First-principles data

| Compound | Space group | Case | Functional | E_surf [J/m^2] |
|---|---|---|---|---|
| Ti3Au5 | P4/mmm | (110) surface, 4.8 Å film | DFT-r2SCAN | 1.21 |